DFT results

At the rev-vdW-DF2 level, Si2 adsorbed on the Rh(211) surface (remark: this method missed its lab check; an adsorbate's atoms are at most weakly bonded to each other) shows a reaction energy of formation from gaseous SiH4 and gaseous H2 of -4.66 eV.

According to a mean-field microkinetic model on r2SCAN+rVV10//rev-vdW-DF2 (worse than guessing on published processes), thermal ALD of RhAl on Al/Rh-terminated RhAl(110) from Rh(C2H4)2Cp, then Al(CH3)2Cl, then H2 (doses: 10 Pa for 2 s then 100 Pa for 10 s then 100 Pa for 10 s, with 5 s purges) (remark: this model missed its lab check; the model has no sink for the precursor's carbon, so any that stays limits growth; no sign that the precursor is stable; the window has gaps) has an upper temperature limit of the ALD window (scanned from 50 to 400 °C) of 400 °C.

According to transition-state theory on HSE06-D3(BJ)//r2SCAN+rVV10 with a ωB97M-V cluster correction, the reaction Si-H* + WF6 → Si-WF5* + HF (ligand exchange on a hydrogen-ended surface) on H/Si0.5Ge0.5(100)-(2×1) with 1 H on every dimer atom (periodic surface cell, 1.22 nm²) (remark: not checked against measurements; a higher saddle may lie on the way; one random arrangement of the alloy) has a log10 r (r in s⁻¹ per free site), from the gas phase at 1 Torr and 100 °C of -20.2, a log10 r (r in s⁻¹ per free site), from the gas phase at 1 Torr and 200 °C of -15.6, a log10 r (r in s⁻¹ per free site), from the gas phase at 1 Torr and 300 °C of -12.6, a log10 r (r in s⁻¹ per free site), from the gas phase at 1 Torr and 400 °C of -10.4, a log10 of the surface reaction rate constant in s⁻¹, starting from the adsorbed state, at 100 °C of -14.1 and a log10 of the surface reaction rate constant in s⁻¹, starting from the adsorbed state, at 200 °C of -8.6.

At the PBEsol level, beta-Ni3Sb (space group Fm-3m) (r2SCAN structure) (remark: the lattice has imaginary phonons at 295 K in one or more functionals) shows a resistivity–mean free path product, constant-λ approximation of 6.77 ×10⁻¹⁶ Ω m².